First-principles data

We ran r2SCAN+rVV10 on the etch step (*Ge)GeHF2 → *GeF + GeHF(g) (GeHF leaving) on Ge(111), with one H on each top Ge atom (1.25 nm² cell) (remark: the saddle covers only part of the step; so low a frequency is only rough) and found that its lower bound on the transition state's imaginary frequency is 126 cm-1. We ran r2SCAN+rVV10 on the reaction O-GeH3* + H2O → O-GeH2(OH)* + H2 (co-reactant's ligand exchange; following O-H* + Ge2H6 → O-GeH3* + GeH4; the grafted Ge is bonded to one O of the surface; GeH3 = germyl) on α-cristobalite SiO2(101) with 4.9 single silanols per nm² (1.63 nm² cell) and found that its lower bound on the transition state's imaginary frequency is 975 cm-1.